1. Rb2MnI5Br (I4mm): PBEsol formation energy -1.07 eV per atom
2. Al2Se2S (Cm, No. 8): HSE06+D3(BJ) formation energy -1.08 eV per atom
3. Cu2GeTe3 (Imm2): HSE06 formation energy -0.19 eV per atom; vs experiment: Cu2GeTe3 (phase not stated): formation enthalpy -92 kJ/mol (298 K, EMF)
4. Sr2CoAuP2 (P-6m2, No. 187): WC formation energy -0.77 eV per atom
5. SnZn4SSe4 (R3m, No. 160): r2SCAN formation energy -0.70 eV per atom
6. CdRh2Zn (Fm-3m): PBEsol formation energy -0.15 eV per atom
7. AgCu2Al (P4/mmm, No. 123): r2SCAN formation energy -0.07 eV per atom
8. W2Nb2CN3 (Amm2, No. 38): MACE-MPA-0 (machine-learned potential) formation energy -0.52 eV per atom